VCo3 [Pm-3m], Ge replacing Co (Ge_Co), 1 of 24 replaced by PET-OMat-S (machine-learned potential) => energy of substitution -0.23 eV
Pd3In [Pm-3m], Co replacing In (Co_In), 1 of 8 replaced by TM (remark: doubtful: it includes the strain energy of another functional's geometry) => energy of substitution 2.90 eV